First-principles data

[DFT-r2SCAN] C1 N1 O2 Sc4(100) in I4/mmm, 4.5 Å thin film: E_vac − EF = 2.11 eV
[rVV10] Mn1 S6 V2 in C2/m, atomically thin sheet, 1-layer slab (remark: doubtful): E_vac − EF = 5.67 eV